First-principles data

[PBE0-D3(BJ)//ωB97X-D3(BJ)] gaseous Ga(NMe2)2, name: bis(dimethylamido)gallium (remark: not checked against measurements): ionization energy without geometry relaxation = 7.04 eV, IP_ad = 6.23 eV, EA_v = 1.01 eV, adiabatic electron affinity (AEA) = 1.56 eV, E(neutral) − E(anion) at the anion's equilibrium geometry = 1.81 eV
[HSE06 on r2SCAN geometries] amorphous-phase Ga2O3, O atom (bonded to 3 Ga; 2.72 Å from the defect) at interstitial H (charge +1; as a hydroxyl; nearest metals Ga at 2.4 Å, Ga at 2.6 Å, Ga at 2.6 Å, Ga at 3.1 Å and Ga at 3.4 Å) (remark: such values missed their lab check; a learned potential made the glass; includes a lasting rearrangement of the glass): ¹⁷O quadrupolar coupling constant C_Q = 5.97 MHz
[LDA] Pca2₁ Hf0.5Zr0.5O2 with Gd on 12.5% and Nb on 12.5% of the cation sites, at zero stress, single quasirandom Hf12Zr12Gd4Nb4O64 supercell without domain walls, tensor axes: 1 long axis, 3 along P (P = 0 in fluorite) (remark: not checked against measurements): elastic stiffness constant C44 = 84 GPa, elastic stiffness constant C55 = 86 GPa, elastic stiffness constant C66 = 126 GPa
[LAK on r2SCAN geometries] amorphous indium-gallium oxide (1:1 In:Ga), O atom (bonded to 2 In and 1 Ga; 3.15 Å from the defect) at an O vacancy holding two H (charge +2; as one H on metal and a hydroxyl; the missing O was bonded to 1 In and 2 Ga; nearest metals Ga at 1.6 Å, In at 2.1 Å, Ga at 2.7 Å, Ga at 3.0 Å and In at 3.2 Å) (remark: such values missed their lab check; a learned potential made the glass; the sign means little, as η is near 1): ¹⁷O quadrupolar coupling constant C_Q = 3.93 MHz
[r²SCAN] amorphous indium-gallium oxide (3:1 In:Ga), In atom (bonded to 6 O; 2.78 Å from the defect) at an O vacancy holding two H (charge +2; as one H on metal and a hydroxyl; the missing O was bonded to 2 In and 2 Ga; nearest metals Ga at 2.0 Å, In at 2.2 Å, Ga at 2.2 Å, In at 2.7 Å and Ga at 3.4 Å) (remark: such values missed their lab check, which had only other elements; a learned potential made the glass): quadrupole coupling constant C_Q of ¹¹⁵In = 238 MHz, EFG asymmetry parameter η = 0.27
[optB88-vdW//rev-vdW-DF2] CH2CC on the (211) surface of rhodium (remark: the same calculation in rev-vdW-DF2 missed its lab check): formation energy relative to CH4(g) and H2(g) = 2.62 eV
[r2SCAN + Boltzmann transport with a constant mean free path] orthorhombic Y-In compound Y3In5 [Cmcm], geometry optimized at the r²SCAN level, axis convention b < a < c (remark: not checked against measurements): three-axis average of the transverse orbital MR at a field-mean free path product of 100 T nm = 4.2 %, three-axis average of the transverse orbital MR at a field-mean free path product of 1000 T nm = 74 %, orbital LMR at B × MFP = 100 T nm (mean of three axes) = 1.8 %, orbital LMR at B × MFP = 1000 T nm (mean of three axes) = 20 %
[rev-vdW-DF2//r2SCAN+rVV10] amorphous SiO2 with 4.1 OH per nm², etch step (*O)2Si(OH)2 + H2O(g) → (*O)Si(OH)3 + *OH (H2O breaking the Si-O back bond; once the site has reacted with 1 H2O), at the Si that starts bonded to O at 1.61, O at 1.63, O at 1.63 and O at 1.63 Å, whose 1.63 Å bond breaks, 1.45 nm² cell (remark: r2SCAN+rVV10 missed its lab check on barriers; one patch of a glass that a learned potential made; one site of one small amorphous model; the surface is metastable, as it has a lower form): activation energy from the adsorbed state = 1.56 eV, ΔE‡ measured from the separated reactants = 0.83 eV, reverse activation energy = 1.05 eV
[DD-PBE0] O-site N dopant in amorphous InGaZnO (In/Ga/Zn = 3/1/1), O site, d(O–In) = 2.12, 2.24, 2.34, 2.37 Å in the pristine structure (remark: a learned potential made the glass; not checked against measurements, and a related check on crystals missed; one site in one model): O-vacancy filling reaction energy vs. ½N2 (q_empty = 0, q_filled = -1, E_F at CBM, favorable below zero) = 0.51 eV, O-vacancy filling reaction energy vs. ½N2 (q_empty = +2, q_filled = -1, E_F at CBM, favorable below zero) = 0.87 eV
[PBEsol] otherwise H-passivated Si(001)-(2×1) surface, band of the bend of SiH bonded to Cl and two Si (the higher in wavenumber of 2 such; one mode per cell) at the reacting site before the step Cl* + H* → HCl(g) (with both atoms from the first of two neighbouring top atoms that aren't dimerised (SiH-Cl and GeH-H); each site atom also has an outer H), cell area 2.4 nm²: harmonic normal-mode frequency = 714 1/cm
[r²SCAN] magnesium- and titanium-codoped wurtzite AlN, with 16.7% and 16.7% of cation sites occupied, respectively, cell and ions relaxed to zero stress, one Al32Mg8Ti8N48 SQS cell, single ferroelectric domain (remark: not checked against measurements): elastic stiffness constant C11 = 331 GPa, elastic stiffness constant C12 = 137 GPa, elastic stiffness constant C13 = 118 GPa, elastic stiffness constant C33 = 261 GPa, elastic stiffness constant C44 = 103 GPa
[PBEsol ΔSCF on r2SCAN+rVV10 geometries] Ru(0001)-p(2×2)-O (θ = 1/4, hcp sites), surface Ru atom (bonded to O and 9 Ru, and to In of the adsorbate; 1.2 Å below the adsorbate-free surface's top heavy atom; one of 3 alike) beside intact adsorbed InCl3, adsorbate coverage of 0.99 per nm² (remark: its lab check passed, but had no case like this; partly dissociated, with a bond stretched by over 18%; at best metastable, as a reacted form is lower): ruthenium 3d5/2 electron binding energy below the Fermi level after calibration against a single experimental peak = 280.00 eV, Ru 3d5/2 BE shift from the substrate signal = 0.01 eV
[ωB97M-V//ωB97X-D3(BJ)] gaseous Al(OAc), name: (acetato)aluminium: change in cation energy upon geometry optimization from the neutral structure = -0.33 eV
[transition-state theory with Eckart tunneling on PBE0-D3(BJ)//ωB97X-D3(BJ)] the gas-phase ligand exchange Pt(CH3)2(CO)2 + BH3 → PtH(CH3)(CO)2 + BH2CH3 (remark: not checked against measurements; overstated, as the saddle lies below the reactants): log10 k_HPL at 100 °C (k in cm³/molecule/s) = -13.7, log10 k_HPL at 200 °C (k in cm³/molecule/s) = -13.6, log10 k_HPL at 300 °C (k in cm³/molecule/s) = -13.6, log10 k_HPL at 400 °C (k in cm³/molecule/s) = -13.5
[r2SCAN + dilute-defect thermodynamics with r2SCAN vibrations] cubic nickel silicide NiSi2 [Fm-3m], nickel self-interstitial (Ni_i), interstitial void site, not a split interstitial, lowest-energy configuration found (remark: not checked against measurements; which defect holds an off-stoichiometry is unsure): log10 of the equilibrium defect site fraction (per lattice site) at 400 °C, on-stoichiometry = -16.9, lg c_d at thermal equilibrium, 400 °C, +0.2 at.% Ni off stoichiometry, c_d per lattice site = -13.8, lg c_d at thermal equilibrium, 400 °C, +0.2 at.% Si off stoichiometry, c_d per lattice site = -19.1
[RPBE on rescaled r2SCAN geometries] RuAl [Pm-3m], free-standing 1.12 nm thick (111) film, 13 atomic layers, both faces Al-terminated, 300 K, current along [1-21] (remark: not checked against measurements): ballistic conductance divided by width (G_b/W) = 10.5 G₀/nm, Sharvin conductance per unit area = 0.717 ×10¹⁵ S/m², ballistic conductance per unit area relative to bulk = 0.538, conductivity ratio σ/σ_bulk assuming equal, constant relaxation times = 0.232
[r2SCAN ΔSCF] amorphous In-Zn oxide (In:Zn = 1:3), O atom (neighbours Zn at 1.88 Å (which has 3 O), Zn at 2.06 Å (4 O), Zn at 2.06 Å (4 O), In at 2.19 Å (6 O)), defect-free, quenched sample 4 (remark: not checked against measurements; a learned potential made the glass): O 1s core-level shift (CLS) from the mean O binding energy in the pristine film = 0.17 eV
[PBEsol on HSE06 geometries] HfZrO4 [Pc], interstitial O, polar orthorhombic phase, Hf and Zr in alternate (001) planes, charge +1, spin 1/2, about C1 symmetry, nucleus: O with 1 O at 1.31 Å, 2 Zr at 2.15 to 2.22 Å and 1 Hf at 2.86 Å, part of the defect, 1.31 Å from the atom with the most spin (remark: this charge is never the stable one): isotropic hyperfine parameter a for ¹⁷O = -12.6 MHz, anisotropic ¹⁷O hyperfine coupling constant b (A∥ = a + 2b) = -52.3 MHz, oxygen-17 quadrupole coupling constant (QCC) = -13.8 MHz, integrated spin magnetization in the atom's Voronoi volume = 0.301 electrons
[r²SCAN] zinc and titanium co-doped GaN, hexagonal BN-like polymorph with planarity enforced, 25% and 25% of cation sites respectively, fully relaxed, single Ga24Zn12Ti12N48 SQS (remark: not checked against measurements): energy above the wurtzite phase = 238.3 meV per formula unit
[HSE06] β-Si3N4 [P63/m], Si on N's site next to interstitial H, charge +1, spin 1/2, on the N site with 3 Si at a mean 1.74 Å, about Cs symmetry, nucleus: Si with 4 N at 1.68 to 1.97 Å and 1 Si at 2.36 Å, 2.36 Å from the atom with the most spin (remark: this charge is never the stable one; the isotropic part lacks core polarization): ²⁹Si principal hyperfine coupling constant (smallest in magnitude) = -19.3 MHz, middle principal silicon-29 HFC value by magnitude = 22.3 MHz, largest-magnitude principal component of A(²⁹Si) = 22.4 MHz
[ωB97X-D3(BJ)] gaseous AlF3(NCMe)⁺, doublet, cation of: (acetonitrile)trifluoroaluminium: maximum Hirshfeld spin population ρ_s(F) = 0.50, Hirshfeld spin population on the acetonitrile ligand = 0.00
[r2SCAN-D4//ωB97X-D3(BJ)] gas-phase dissociation FeMe → Fe + CH3 (remark: not checked against measurements): bond cleavage energy at 0 K = 2.11 eV
[HISS] O vacancy with added F near the interface of Al2O3 on Al0.25Ga0.75N(0001), Al0.25Ga0.75N(0001)/a-Al2O3, Ga face, interface 1, distance 0.8 Å into a-Al2O3 (remark: one site in one model; not checked against measurements): binding energy E_b referenced to an isolated F atom, positive for a bound state, with the defect charge unchanged at +1 = 6.67 eV, E_b vs. free F atom (E_F = E_c of Al0.25Ga0.75N, > 0 if bound) = 4.92 eV
[ωB97M-V//PBE0-D3(BJ)] gaseous MoH2(EtCp)2: ground-state spin multiplicity = 1
[PBE0-D3(BJ)//ωB97X-D3(BJ)] the gas-phase dissociative electron attachment e⁻ + Rh(EtCp)(C2H4)2 → Rh(EtCp)(C2H4)⁻ + C2H4 (remark: not checked against measurements): 0 K thermochemical threshold energy = 0.75 eV
[transition-state theory on rev-vdW-DF2//r2SCAN+rVV10] otherwise H-covered Si(001)-2×1, reaction GeH4(g) → GeH3* + H* (dissociative adsorption; GeH3 goes to the Ge atom and H to the Si atom) at the two atoms of one dimer (bare Si and bare Ge), 2.36 nm² cell (remark: r2SCAN+rVV10 missed its lab check on barriers): log10 of the reaction rate per free site in s⁻¹ from the gas at 1 Torr and 400 °C = 2.0, log10 of the reaction rate per free site in s⁻¹ from the gas at 1 Torr and 600 °C = 2.3, log10 of the reaction rate per free site in s⁻¹ from the gas at 1 Torr and 800 °C = 2.5, log10 of the reaction rate per free site in s⁻¹ from the gas at 1 Torr and 1000 °C = 2.7, log k (base 10, s⁻¹) referenced to the adsorbed state, T = 400 °C = 9.3, log k (base 10, s⁻¹) referenced to the adsorbed state, T = 600 °C = 9.9
[LDA] Pca2₁ Hf0.5Zr0.5O2 with Y on 12.5% and Nb on 12.5% of the cation sites, at zero stress, single quasirandom Hf12Zr12Y4Nb4O64 supercell without domain walls, tensor axes: 1 long axis, 3 along P (P = 0 in fluorite) (remark: not checked against measurements): d33 = -3.6 pm/V, d31 = -1.9 pm/V, d32 = -2.3 pm/V, d15 = -2.3 pm/V, d24 = 9.7 pm/V, film piezoelectric modulus d33,f under substrate clamping, along c = -5.01 pm/V
[RPBE//rev-vdW-DF2] reaction Mo((CH3)3CN)2(N(CH3)2)2(g) + 6 N2H4(g) → Mo(s) + 12 HCN(g) + 21 H2(g) + 2 N2(g) (remark: this method missed its lab check, putting depositions too far uphill): electronic reaction energy ΔE_r = 16.56 eV, reaction free energy ΔG(T = 200 °C, p_i = 1 bar for each gas) = -7.02 eV, reaction free energy ΔG(T = 300 °C, p_i = 1 bar for each gas) = -10.80 eV, reaction free energy ΔG(T = 400 °C, p_i = 1 bar for each gas) = -14.64 eV
[rev-vdW-DF2] reaction 3 Ir(CH2CHCH2)3(g) + 10 SiH3Cl(g) → Ir3Si5(s) + 9 CH3CHCH2(g) + 5 SiCl2(g) + 21/2 H2(g) (remark: this method missed its lab check, putting depositions too far uphill): electronic reaction energy ΔE_r = -6.03 eV, reaction free energy ΔG(T = 200 °C, p_i = 1 bar for each gas) = -14.09 eV, reaction free energy ΔG(T = 300 °C, p_i = 1 bar for each gas) = -15.75 eV, reaction free energy ΔG(T = 400 °C, p_i = 1 bar for each gas) = -17.40 eV
[r2SCAN+rVV10//rev-vdW-DF2] the reaction Al(CH3)* + H* → Al* + CH4* on Ni(111) (remark: the same calculation in rev-vdW-DF2 missed its lab check): activation energy relative to the separately adsorbed reactants = 2.00 eV
[scalar-relativistic r2SCAN] free pair of neutral iodine and thallium atoms, energetically most favorable electronic state identified: HOMO level at 1.5 Å separation = -4.10 eV, HOMO level at 1.6 Å separation = -4.28 eV, HOMO level at 1.8 Å separation = -4.66 eV, HOMO level at 2 Å separation = -5.09 eV, HOMO level at 2.2 Å separation = -5.54 eV, HOMO level at 2.4 Å separation = -5.92 eV
[one-shot HSE06 on r2SCAN+rVV10 orbitals and geometries] freestanding (111)-oriented ZrO2 thin film 5 cation layers thick, cut from the ferroelectric orthorhombic Pca2_1 phase, c as the polar axis, uptake of 1 HCl per surface in a 46 Å² cell (remark: not checked against measurements; it may have no barrier to the lower form; sensitive to the arrangement of H; only metastable; the k-mesh can miss a band edge): ionisation energy of the positively polarised face = 5.99 eV, IP (P⁻ surface) = 8.50 eV, EA (positive polar face) = 2.13 eV, P− surface electron affinity = 4.64 eV, theoretical band gap E_g (counting any surface states) = 3.86 eV